DFT results

anisotropic Eliashberg theory in r2SCAN predicts that Sc3Bi2Se (#164) has an anisotropic Migdal–Eliashberg critical temperature Tc calculated with r²SCAN of 0.0 K.

anisotropic Eliashberg theory in r2SCAN predicts that Sc2Ni2Sn (#127) has an anisotropic Migdal–Eliashberg critical temperature Tc calculated with r²SCAN of 0.7 K.